Calculated properties

DFT (PBEsol) predicts that Ru2Ni2Cu (space group C2/m) has a calculated band gap of 0.00 eV.
DFT (PBE) gives a (100) slab of CsNa2BO3 (space group Pmmn) (14.7 Å film) an ionization energy of 4.09 eV.
DFT (PBE) predicts that a (100) slab of TiSiO4 (titanium orthosilicate) (space group Cmmm) (6.3 Å film) has a mean distance to the nearest neighbour of 1.761 Å, a distance between the film's outermost nuclei of 5.926 Å and a shortest distance between two atoms of 1.656 Å.
DFT (PBE) gives TiHfCN (space group R3m) a volume of 11.1 Å³ per atom.
DFT (PBEsol) predicts that a (100) slab of IrPdGe (space group P4/nmm) (5.8 Å film) has a density of states within about 0.2 eV of the Fermi level of 0.806 states/eV per atom.
DFT (PBE) predicts that a neutral Vac_Y center in YNbSi4 (space group Amm2) (30-atom cell) has a mean outward shift of the defect site's first shell of neighbours of -0.110 Å and a largest shift of a host atom of 0.219 Å.
DFT (PBE) gives a (11-20) slab of α-sodium ferrite (space group R-3m) (7.6 Å film) (remark: not the ground state) a calculated band gap of 0.00 eV.
r2SCAN meta-GGA predicts that Au3Cu3Sn2 (space group Amm2) has a density of states within about 0.4 eV of the Fermi level of 0.266 states/eV per atom.